formula	case	method	remark	C_Q(¹⁷O) [MHz]
low-density a-InGaZnO₄ (ρ = 5.24 g/cm³)	O atom (bonded to 2 In and 2 Zn; to 1 In and 2 Zn without the defect; 3.43 Å from the defect) at interstitial H (charge -1; as a hydroxyl; nearest metals Zn at 2.4 Å, Zn at 2.5 Å, Zn at 2.6 Å, In at 3.1 Å and Ga at 3.3 Å)	LAK on r2SCAN geometries	such values missed their lab check; a learned potential made the glass; metals trap two of the electrons, and in HSE06 such forms are almost never as stable as charge +1; includes a lasting rearrangement of the glass; the sign means little, as η is near 1	-3.36
amorphous In-Zn oxide (In:Zn = 1:2)	O atom (bonded to 2 In and 1 Zn; 3.47 Å from the defect) at interstitial H (charge -1; as a hydroxyl; nearest metals Zn at 2.4 Å, Zn at 2.5 Å, In at 2.6 Å, In at 2.6 Å and In at 2.8 Å)	HSE06 on r2SCAN geometries	such values missed their lab check; a learned potential made the glass; it may ionize in a larger cell; metals trap two of the electrons, and in HSE06 such forms are almost never as stable as charge +1; includes a lasting rearrangement of the glass	4.75